Computed values

1. β-Si3N4(0001) with 6.0 NH2/nm² and 6.0 NH/nm², band of the free N-H stretch of weakly hydrogen-bonded NH2 bonded to Si (one mode per cell) at the reacting site after the step N-HfCl3* + NH3 → N-HfCl2(NH2)* + HCl (earlier: HfCl4 binds at N-H and loses Cl as HCl), 1.5 nm² surface cell: r²SCAN+rVV10 (remark: such values missed their lab check in r2SCAN+rVV10; the product may have lower forms) harmonic normal-mode frequency 3549 cm-1, harmonic frequency ω of the deuterated analog (D for H) 2605 cm-1
2. C (Fd-3m), H at an interstitial site, charge -1, D3d symmetry, local vibrational mode: the highest of 2: HSE06 at r²SCAN's lattice (remark: rough, as the stretch pulls hard on its neighbours) mode frequency (harmonic) 2333 cm-1
3. Q³ α-cristobalite SiO2(101) surface (4.9 SiOH nm⁻²), band of the bend of CH bonded to two C and Hf (mixed with the C-C stretch of CH bonded to two C and Hf; O-C stretch of CH3 bonded to O; the 2nd highest in wavenumber of 5 such; 6 modes per cell) at the reacting site after the step O-H* + Hf(MeCp)2Me(OMe) → O-Hf(MeCp)2(OMe)* + CH4, 1.6 nm² surface cell: r²SCAN+rVV10 (remark: such values missed their lab check in r2SCAN+rVV10; the product may have lower forms) harmonic vibrational frequency (intensity-weighted average) 1066 cm-1, harmonic frequency ω of the deuterated analog (D for H) 885 cm-1
4. GaN, Mg incorporated on the Ga sublattice next to H at an interstitial site, charge 0, Cs symmetry, local vibrational mode: the 2nd highest of 4, a bend or wag of H across its bond to N: PBEsol at r²SCAN's lattice mode frequency (harmonic) 988 cm-1
5. zinc-blende Si0.5Ge0.5, Si vacancy next to H at an interstitial site, an ordered alloy, charge +1, C3v symmetry, local vibrational mode: the highest of 2, mainly a stretch of Ge-H: RPBE at r²SCAN's lattice (remark: the cell may be too small) harmonic wavenumber for a supercell of 64 lattice sites with single-k-point sampling 1945 cm-1
6. (110)-oriented silicon with hydrogen surface termination outside the reaction site, band of the rock of SiH2 bonded to Cl and Ge (one mode per cell) at the reacting site before the step SiH2Cl* → SiH* + HCl(g) (at two bonded surface atoms (Ge-SiH2Cl and Ge-H)), 1.3 nm² surface cell: DFT-PBEsol harmonic normal-mode frequency 452 cm-1
7. 4H-SiC (P6_3mc), N incorporated on the C sublattice next to O at an interstitial site, 4H polytype, charge -1, Cs symmetry, local vibrational mode: the highest of 2 found about its light atoms: DFT-r2SCAN (remark: further local modes may be missing) mode frequency (harmonic) 1039 cm-1, harmonic wavenumber after ¹⁶O → ¹⁸O isotopic substitution of the defect's oxygen 1011 cm-1
8. gaseous AlOI, name: iodooxoaluminium: ωB97X-D3(BJ) harmonic frequency ω_1 (of 4 modes, lowest first) 166 cm-1, harmonic frequency ω_2 (of 4 modes, lowest first) 168 cm-1, harmonic frequency ω_3 (of 4 modes, lowest first) 338 cm-1, harmonic frequency ω_4 (of 4 modes, lowest first) 1137 cm-1
9. (-111) facet of monoclinic HfO2 hydroxylated to 2.3 terminal and 2.3 bridging OH sites per nm², band of the bend of OH bonded to two Hf and Mo (the lower in wavenumber of 2 such; one mode per cell) at the reacting site after the step Mo(CO)6 → Mo(CO)5* + CO, 1.3 nm² surface cell: DFT-PBEsol (remark: such values missed their lab check in r2SCAN+rVV10; the product may have lower forms) harmonic normal-mode frequency 1175 cm-1
10. gaseous ZrFCl2⁻, singlet, anion of: dichlorofluorozirconium: ωB97X-D3(BJ) (remark: a ground state's spin is unsure) harmonic frequency ω_1 (of 6 modes, lowest first) 73 cm-1, harmonic frequency ω_2 (of 6 modes, lowest first) 92 cm-1, harmonic frequency ω_3 (of 6 modes, lowest first) 126 cm-1, harmonic frequency ω_4 (of 6 modes, lowest first) 320 cm-1, harmonic frequency ω_5 (of 6 modes, lowest first) 366 cm-1, harmonic frequency ω_6 (of 6 modes, lowest first) 604 cm-1
11. MgO, B incorporated on the Mg sublattice next to an O vacancy, charge +3, Cs symmetry, local vibrational mode: the highest of 4, mainly a stretch of O-B: HSE06 at r²SCAN's lattice (remark: its lab check passed, but had no case like this) mode frequency (harmonic) 1208 cm-1
12. bixbyite In2O3 (Ia-3), H at an interstitial site, charge +1, C1 symmetry, local vibrational mode: the 2nd highest of 4, a bend or wag of H across its bond to O: PBEsol at r²SCAN's lattice mode frequency (harmonic) 1021 cm-1
13. β-Ga2O3 (C2/m), C incorporated on the O sublattice next to N incorporated on the O sublattice, charge +3, at a 3-fold site of O, C1 symmetry, local vibrational mode: the highest of 2, shared by the defect's C and N: PBEsol at r²SCAN's lattice (remark: its lab check passed, but had no case like this; the structure may be metastable in r2SCAN) mode frequency (harmonic) 1472 cm-1
14. gaseous RuCl(OH)⁻, quartet, anion of: chloro(hydroxo)ruthenium: ωB97X-D3(BJ) harmonic frequency ω_1 (of 6 modes, lowest first) 100 cm-1, harmonic frequency ω_2 (of 6 modes, lowest first) 115 cm-1, harmonic frequency ω_3 (of 6 modes, lowest first) 314 cm-1, harmonic frequency ω_4 (of 6 modes, lowest first) 528 cm-1, harmonic frequency ω_5 (of 6 modes, lowest first) 538 cm-1, harmonic frequency ω_6 (of 6 modes, lowest first) 3903 cm-1
15. h-BN, Si incorporated on the B sublattice next to H at an interstitial site, at the measured lattice, charge 0, C3v symmetry, local vibrational mode: the only one, mainly a stretch of Si-H: RPBE mode frequency (harmonic) 2492 cm-1
16. molybdenite (MoS2) (P6_3/mmc), N incorporated on the S sublattice next to a S vacancy, 2H polytype, at the measured lattice, charge +1, C3v symmetry, local vibrational mode: the highest of 2, 2-fold degenerate: DFT-PBEsol (remark: the structure may be metastable in r2SCAN) mode frequency (harmonic) 694 cm-1
17. alpha-Al2O3, C incorporated on the O sublattice next to H at an interstitial site, charge +3, C1 symmetry, local vibrational mode: the highest of 4, mainly a stretch of C-H: DFT-r2SCAN mode frequency (harmonic) 3317 cm-1, harmonic vibrational frequency of the deuterated defect (H → D) 2427 cm-1, harmonic vibrational wavenumber after ¹²C → ¹³C isotopic substitution of the defect's C 3308 cm-1
18. gaseous SF3, name: sulfur trifluoride: ωB97X-D3(BJ) harmonic frequency ω_1 (of 6 modes, lowest first) 145 cm-1, harmonic frequency ω_2 (of 6 modes, lowest first) 376 cm-1, harmonic frequency ω_3 (of 6 modes, lowest first) 480 cm-1, harmonic frequency ω_4 (of 6 modes, lowest first) 592 cm-1, harmonic frequency ω_5 (of 6 modes, lowest first) 733 cm-1, harmonic frequency ω_6 (of 6 modes, lowest first) 876 cm-1
19. gaseous SeF3⁺, singlet, cation of: selenium trifluoride: ωB97X-D3(BJ) harmonic frequency ω_1 (of 6 modes, lowest first) 291 cm-1, harmonic frequency ω_2 (of 6 modes, lowest first) 293 cm-1, harmonic frequency ω_3 (of 6 modes, lowest first) 371 cm-1, harmonic frequency ω_4 (of 6 modes, lowest first) 827 cm-1, harmonic frequency ω_5 (of 6 modes, lowest first) 828 cm-1, harmonic frequency ω_6 (of 6 modes, lowest first) 848 cm-1
20. InGaZnO4 (P2/m), N at an interstitial site, Ga and Zn ordered in rows, charge 0, C1 but nearly Cs symmetry, local vibrational mode: the 2nd highest of 2, an asymmetric Ga-N-In stretch: PBEsol at r²SCAN's lattice (remark: its lab check passed, but had no case like this) mode frequency (harmonic) 734 cm-1
21. gaseous CF2, name: difluorocarbene: ωB97X-D3(BJ) harmonic frequency ω_1 (of 3 modes, lowest first) 676 cm-1, harmonic frequency ω_2 (of 3 modes, lowest first) 1150 cm-1, harmonic frequency ω_3 (of 3 modes, lowest first) 1258 cm-1
22. rutile SnO2, H at an interstitial site, charge +1, Cs symmetry, local vibrational mode: the 2nd highest of 3, a bend or wag of H across its bond to O: RPBE at r²SCAN's lattice mode frequency (harmonic) 1183 cm-1
23. AlN(10-10), with one NH2 on each top Al and one H on each top N, band of the rock of NH2 bonded to Al (mixed with the Al-N stretch of NH2 bonded to Al; 4 modes per cell) at the reacting site before the step N-H* + Hf(NMe2)4 → N-Hf(NMe2)3* + HNMe2, 0.9 nm² cell: DFT-PBEsol (remark: less sure, as it couples to atoms that were held) harmonic vibrational frequency (intensity-weighted average) 729 cm-1
24. gaseous RhOI⁺, quartet, cation of: iodooxorhodium: ωB97X-D3(BJ) (remark: a ground state's spin is unsure) harmonic frequency ω_1 (of 3 modes, lowest first) 161 cm-1, harmonic frequency ω_2 (of 3 modes, lowest first) 220 cm-1, harmonic frequency ω_3 (of 3 modes, lowest first) 993 cm-1
25. ZnSe, Se vacancy next to H at an interstitial site, charge +1, C2v symmetry, local vibrational mode: the 2nd highest of 3, a bend or wag of H across its bonds to Zn and Zn: HSE06 at r²SCAN's lattice harmonic wavenumber for a supercell of 64 lattice sites with single-k-point sampling 778 cm-1
26. HfSiO4 (I41/amd), F on O's site next to a vacancy of Hf, charge -3, Cs symmetry, local vibrational mode: the only one, mainly a stretch of Si-F, in a phonon gap: PBEsol at r²SCAN's lattice (remark: its lab check passed, but had no case like this) mode frequency (harmonic) 806 cm-1
27. Ge(100)-(2×1):H,OH (one of each per dimer, OH at the same end of every dimer in a row), gain peak (mostly the bend of OH bonded to Ge) in the infrared difference spectrum (after less before, reacting groups only, field normal to the surface, 20 cm-1 line width) of the step O-H* + Hf(NEtMe)4 → O-Hf(NEtMe)3* + HNEtMe, 1.3 nm² surface cell: r²SCAN+rVV10 (remark: the product may have lower forms) harmonic normal-mode frequency 1086 cm-1